Calculated properties

Crystal & Symmetry & System & Method & Remark & Density of states within about 0.4 eV of the Fermi energy [states/eV per atom] \\
\hline
orthorhombic copper thiogallate & #31 & point defect Ge_Ga, Ge doping level: 25% & PBE & doubtful & 0.236 \\
Mo & Im-3m & Ta substituting for Mo, 12.5% Ta & PBEsol & doubtful: differences from other cells or methods may come from unequal k-meshes, smearings or other settings & 0.548 \\